Calculations on Cd5ZnTe6 (P31m) (+2% (0001) biaxial strain, out-of-plane dimension fixed) with GGA-PBEsol yield a strain-induced change in total energy of 7.644 meV atom⁻¹ and a ⟨σ∥⟩ (tension positive) of 1.783 GPa.
With PET-MAD-S 1.6 (machine-learned potential), we obtain for dizirconium silicide (I4/mcm) ((001)-plane biaxial strain: +4.5%) a strain-induced change in total energy of 56.85 meV atom⁻¹ and a ⟨σ∥⟩ (tension positive) of 10.16 GPa.
With GGA-PBEsol, we obtain for Sn4S7Te (R3m) (+2% (0001) biaxial strain, out-of-plane dimension fixed) a strain-induced change in total energy of 4.665 meV atom⁻¹ and a ⟨σ∥⟩ (tension positive) of 1.698 GPa.
Calculations on C49 zirconium disilicide ((001)-plane biaxial strain: +0.5%) with SevenNet-l3i5 (machine-learned potential) yield a strain-induced change in total energy of 0.522 meV atom⁻¹ and a ⟨σ∥⟩ (tension positive) of 0.990 GPa.